Computed values

Crystal & Symmetry & Case & Method & Remark & Transverse orbital magnetoresistance ratio averaged over three axes for field times mean free path of 100 T nm [%] & Transverse orbital magnetoresistance ratio averaged over three axes for field times mean free path of 1000 T nm [%] & Ordinary (orbital) longitudinal magnetoresistance averaged over three axes at a field–mean-free-path product of 100 T nm [%] & Ordinary (orbital) longitudinal magnetoresistance averaged over three axes at a field–mean-free-path product of 1000 T nm [%] \\
\hline
Pt$_5$TlSi & P4/mmm & relaxed using the r2SCAN functional & LAK + Boltzmann transport with a constant mean free path & not checked against measurements & 1.6 & 40 & 0.44 & 12 \\
CaF2-type nickel disilicide & - & relaxed using the r2SCAN functional & LAK + Boltzmann transport with a constant mean free path & not checked against measurements & 1.1 & 35 & 0.62 & 11 \\